A surface N atom (bonded to 5 Ta, and to Ta of the adsorbate; 0.6 Å below the adsorbate-free surface's top heavy atom) beside intact adsorbed TaCl5 on distorted cubic TaN(100) without adsorbates (adsorbed at a surface density of 0.65 × 10¹⁴ per cm²) was studied in r2SCAN+rVV10 (remark: the thin slab distorts; the surface is metastable, as it has a lower form), where its shortest bond length N-Ta equals 2.20 Å, its longest bond length N-Ta equals 2.25 Å and its bond length N-Ta (to the adsorbate) equals 2.22 Å.